DFT results

formula & symmetry & case & method & surface energy [J/m²] \\
\hline
Gd$_{3}$B$_{2}$N$_{4}$ & No. 71 & (101) surface plane & DFT-r2SCAN & 1.62 \\
intermetallic BaZnBi$_{2}$ & No. 139 & (105) surface plane & DFT-r2SCAN & 0.44 \\